Computed values

Zn$_3$Cu$_6$As$_4$S$_{12}$ [P1]; r2SCAN+rVV10; density: 4.45 g/cm³; energy above competing phases: 33 meV/atom; cohesive energy: 3.59 eV/atom; vs measured: Zn3Cu6As4S12 (nowackiite, R3): density = 4.3 g/cm³ (single crystal, calculated from cell, X-ray)
Sc$_7$P$_3$ [P6$_3$mc], (20$\bar{2}$1) facet; r²SCAN; surface energy: 1.38 J/m2
GdB [Cmcm]; r²SCAN; volume: 19.1 Å³/atom
Pd2BiTe [P-6m2]; r2SCAN+rVV10; shear modulus: 28 GPa; Young's modulus: 77 GPa
Dy<sub>3</sub>NiSn<sub>3</sub> [C2/m]; r²SCAN (remark: 4f moments left out); net moment: 0.00 μB/atom
In$_{10}$CaO$_{16}$ [R3m]; r²SCAN; lattice thermal conductivity along a at 300 K by the Boltzmann equation in r2SCAN: 5.88 W/(m K); lattice thermal conductivity along b at 300 K by the Boltzmann equation in r2SCAN: 5.88 W/(m K); lattice thermal conductivity along c at 300 K by the Boltzmann equation in r2SCAN: 5.32 W/(m K); free path beyond which half of the heat is carried at 300 K by the Boltzmann equation in r2SCAN: 55.1 nm; mean lattice thermal conductivity with one isotope of each element at 300 K by the Boltzmann equation in r2SCAN: 5.70 W/(m K); share of the heat-carrying phonons' scattering that is by four-phonon collisions at 300 K by the Boltzmann equation in r2SCAN: 4.6 %
ScInTe3 [R3m]; a fit to the RPA's screening (on r2SCAN's bands); inverse range of the screening: 1.16 Å⁻¹
Ag2BeGeO4 [I-4]; phonons at Γ and the response to a field (r2SCAN); static permittivity, as AMSET was given it: 10.4; polar phonon's effective energy: 46 meV